{"compound": "TiV2O6", "space_group": "Cm, #8", "system": "at T = 300 K", "method": "r2SCAN+U", "lattice thermal conductivity κL [W/(m K)]": 8.9, "phonon thermal conductivity of the isotopically pure crystal [W/(m K)]": 8.9, "lattice contribution to the thermal conductivity with 100 nm grains [W/(m K)]": 5.2, "lattice thermal diffusivity [mm²/s]": 3.2, "CV [MJ/(m³ K)]": 2.75, "heat-capacity-weighted anharmonic linewidth-to-frequency ratio in percent": 2.4}
{"compound": "MgSn4Te5", "space_group": "R-3m, #166", "system": "at T = 300 K", "method": "r2SCAN+rVV10", "remark": "These force constants put the top of the spectrum at 202 cm⁻¹, where frozen waves give 222, so the fit is doubtful", "lattice thermal conductivity κL [W/(m K)]": 0.97, "phonon thermal conductivity of the isotopically pure crystal [W/(m K)]": 0.98, "lattice contribution to the thermal conductivity with 100 nm grains [W/(m K)]": 0.91, "lattice thermal diffusivity [mm²/s]": 0.73, "CV [MJ/(m³ K)]": 1.33, "heat-capacity-weighted anharmonic linewidth-to-frequency ratio in percent": 5.8}
{"compound": "YNbRh2Bi2", "space_group": "Pmn21, #31", "system": "at T = 600 K", "method": "r2SCAN meta-GGA", "lattice contribution to the thermal conductivity parallel to a [W/(m K)]": 3.1, "LTC along the b-axis [W/(m K)]": 2.5, "lattice thermal conductivity along [001] [W/(m K)]": 3.1}
{"compound": "ErOF", "space_group": "R-3m, #166", "system": "at T = 300 K", "method": "r2SCAN meta-GGA", "lattice contribution to the thermal conductivity parallel to a [W/(m K)]": 7.2, "LTC along the b-axis [W/(m K)]": 7.2, "lattice thermal conductivity along [001] [W/(m K)]": 5.0}
{"compound": "Ag3GeSe2S2", "space_group": "C2, #5", "system": "at T = 300 K", "method": "r2SCAN meta-GGA", "remark": "metallic, and in good metals electrons carry most of the heat; the lattice part leaves out scattering by electrons, so may be too high", "lattice thermal conductivity κL [W/(m K)]": 0.71, "phonon thermal conductivity of the isotopically pure crystal [W/(m K)]": 0.71, "lattice contribution to the thermal conductivity with 100 nm grains [W/(m K)]": 0.54, "lattice thermal diffusivity [mm²/s]": 0.43, "CV [MJ/(m³ K)]": 1.63, "heat-capacity-weighted anharmonic linewidth-to-frequency ratio in percent": 5.7}
{"compound": "Ba2Ta2TeO10", "space_group": "Pbca, #61", "system": "at T = 300 K", "method": "r2SCAN meta-GGA", "lattice contribution to the thermal conductivity parallel to a [W/(m K)]": 3.0, "LTC along the b-axis [W/(m K)]": 1.5, "lattice thermal conductivity along [001] [W/(m K)]": 2.5}
{"compound": "Ag5BS4", "space_group": "Pmmn, #59", "system": "at T = 300 K", "method": "r2SCAN meta-GGA", "lattice contribution to the thermal conductivity parallel to a [W/(m K)]": 0.86, "LTC along the b-axis [W/(m K)]": 0.60, "lattice thermal conductivity along [001] [W/(m K)]": 0.59}
{"compound": "MgFeP2O7", "space_group": "P-1, #2", "system": "at T = 600 K", "method": "r2SCAN+U", "lattice contribution to the thermal conductivity parallel to a [W/(m K)]": 3.5, "LTC along the b-axis [W/(m K)]": 2.3, "lattice thermal conductivity along [001] [W/(m K)]": 2.9}